DFT results

rVV10 predicts that CuSe (copper(II) selenide) [#59] (cell parameters taken from CuTe) (remark: doubtful) has a Fermi velocity averaged over the Fermi surface of 3.818 10⁵ m/s. LDA gives Sc2ZrMg [#47] a Fermi velocity averaged over the Fermi surface of 2.243 10⁵ m/s.